[r2SCAN-D4//ωB97X-D3(BJ)] gas-phase reaction TaBr3F2 + HF → TaBr2F3 + HBr (remark: the same calculation in ωB97M-V missed its lab check on transition metals' reaction enthalpies): heat of reaction ΔH at 298 K = -34.6 kJ mol⁻¹
[optB88-vdW//rev-vdW-DF2] splitting of surface-bound HCl into adsorbed chlorine and hydrogen atoms on Si/Ti-terminated Ti5Si3(0001) (remark: not checked against measurements; the program warned about an electronic state): reaction energy relative to isolated adsorbed species, without coadsorbate interactions = -3.68 eV
[HSE06 on r2SCAN geometries] In-Ga-Zn oxide (amorphous, 1:3:2 metal atomic ratio), O atom (bonded to 1 In, 1 Ga and 1 Zn; 3.42 Å from the defect) at interstitial H (charge +1; as a hydroxyl; nearest metals Ga at 2.4 Å, In at 2.6 Å, Ga at 2.7 Å, Zn at 2.9 Å and Ga at 3.2 Å) (remark: such values missed their lab check; a learned potential made the glass): ¹⁷O quadrupolar coupling constant C_Q = 5.64 MHz
[r2SCAN+rVV10] clean MgO(100) surface, ligand transfer O* + CH3COCl → O-CO(CH3)* + Cl*, which hands Cl to a top Mg atom (originally bonded to 5 O), 1.41 nm² slab cell: Cl-Mg distance of the newly formed bond in the product = 2.38 Å, C-O distance of the newly formed bond in the product = 1.35 Å